First-principles data

Compound, Symmetry, Case, Method, Total energy per atom referenced to zero strain [meV/atom], Half-trace of the in-plane stress tensor (compression negative) [GPa]
AgCuIn2Se2S2, P-4, -1.6% biaxial strain in the (100) plane, PET-MAD-S 1.6 (machine-learned potential), 1.648, -0.725